crystal  symmetry  case  method  remark  result  experiment
CaBaS2  R-3m  (11-20) surface, 8.5 Å film  WC  -  electron affinity 2.09 eV  -
zincblende InBi  -  (110) facet, thickness t = 9.5 Å  MACE-MPA-0 (machine-learned potential)  -  surface energy γ 0.26 J/m2  -
Mo2SSe2Te  P3m1  Sb substituting for Se (site 1 of 2), 1 in 8  r²SCAN+D3(BJ)  -  substitutional energy 2.03 eV  -
Cd6ZnS7  R3, #146  neutral v_{Cd} (site 2 of 2), 28-atom simulation cell  GGA-PBEsol  doubtful: the moment doesn't fit the electron count, so bands are partly filled on this k-mesh  total spin moment ms of the cell 1.248 μ_B; maximum site-projected spin moment 0.133 μ_B  -
PdF4  I41md, #109  (100) facet, thickness t = 9.9 Å  GGA-PBEsol  -  mean nearest-neighbor separation 1.893 Å; vertical distance between the film's topmost and bottommost nuclei 9.502 Å; shortest interatomic contact 1.848 Å  -
monoclinic GaAlO3  -  (100) facet, thickness t = 11.8 Å  rSCAN  doubtful: it includes the strain energy of another functional's geometry  surface energy γ 0.69 J/m2  -
ThWB4  Cmmm  (010) surface, 4.8 Å film  r²SCAN+SOC  doubtful: it includes the strain energy of another functional's geometry  surface energy γ 2.53 J/m2  -
Cu2Al3  P-3m1, #164  -  GGA-PBE  -  average volume per atom 14.9 Å³/atom  -
hexagonal MoTe2  -  neutral Mo_{Te}, 24-atom simulation cell  rev-vdW-DF2  -  average nearest-neighbor outward relaxation at the defect site -0.155 Å; largest displacement magnitude among host-lattice atoms 0.157 Å  -
galena (PbS)  Fm-3m, #225  (110) facet, thickness t = 6.4 Å  r²SCAN  -  work function Φ 4.36 eV  PbS (Fm-3m): work function 4.8 eV
RuNi  R-3m  (10-10) surface, 3.8 Å film  PW91  -  work function Φ 4.50 eV  -
GeSi5N8  I-4, #82  neutral v_{N} (next to 3 Si), relative to the pure elements, supercell of 28 atoms  SevenNet-0 (machine-learned potential)  -  formation energy 5.03 eV  -
fcc Ni  -  (111) facet, thickness t = 16.3 Å  MEAM (force field)  -  surface energy γ 1.60 J/m2  Ni (Fm-3m): mean surface energy 2.28 J/m² (crystal-vapor)
TiVO4  I-4m2, #119  (100) facet, thickness t = 7.5 Å  r²SCAN  doubtful: so small a gap may close between the k-points  calculated electronic band gap 0.03 eV  -
TaRe  Cmmm  Mn substituting for Re, 1 in 16  GGA-PBE  -  unit-cell parameter a 3.196 Å; lattice constant b 4.584 Å; c 4.456 Å; ⟨dNN⟩ (dopant site, 8-fold coordination) 2.763 Å; relative change in mean atomic volume -0.424 %  -
LaLuCO  R3m, #160  (11-20) facet, thickness t = 5.3 Å  GGA-PBEsol  -  surface energy γ 1.76 J/m2  -
HfSSe  C2/m, #12  ultrathin sheet, 1L  PET-OMat-S+D3(BJ) (machine-learned potential)  -  formation enthalpy -1.42 eV atom⁻¹  -
Ni4GeSi3  Amm2, #38  Al_{Si} (6-fold site), doped with 8.33% aluminum  r²SCAN  -  unit-cell parameter a 3.300 Å; lattice constant b 6.062 Å; c 9.426 Å; ⟨dNN⟩ (dopant site, 6-fold coordination) 2.419 Å; relative change in mean atomic volume 0.113 %  -
In3GaO6  R3, #146  -  HSE06@PBE  -  calculated largest spacing between adjacent energy levels near the Fermi level 2.599 eV; calculated energy separation between the highest filled and lowest empty states 2.599 eV  -
Ga3As2Sb  I-4m2  -  GGA-PBE  -  unit-cell parameter a 4.181 Å; c 17.84 Å  -
Ag2Ni2Cd3Sn3  Pm  -  GGA-PBE  -  density ρ 8.296 g cm⁻³; mean nearest-neighbor separation 2.702 Å; unit-cell parameter a 5.546 Å; lattice constant b 4.530 Å; c 8.178 Å; lattice parameter β (conventional cell) 90.22 deg  -
Hf3S5Te  -  Bi_{Te} in a sheet, 1 out of 4  HSE  -  electron affinity 5.01 eV  -
GeSi3  Pmma, #51  -  r²SCAN  -  calculated largest spacing between adjacent energy levels near the Fermi level 0.649 eV; calculated energy separation between the highest filled and lowest empty states 0.649 eV  -
AlBNP  Cm, #8  -  GGA-PBEsol  -  electronic density of states near the Fermi level (within about 0.2 eV) 0.130 states/eV per atom  -